monoclinic Zr<sub>6</sub>AlGa<sub>2</sub>N<sub>3</sub> [C2/m]
functional: DFT-LDA
remark: doubtful: it includes the strain energy of another functional's geometry
energy of mixing from Zr2GaN and Zr2AlN in the R-3m structure: 3.095 meV/atom